Calculated properties

PBE gives a sheet of Zr2Se3S (remark: doubtful: the cell and its end members may not have kept one structure) a ΔE_mix vs. isostructural 2D ZrS2 and 2D ZrSe2 of 1.491 meV per atom.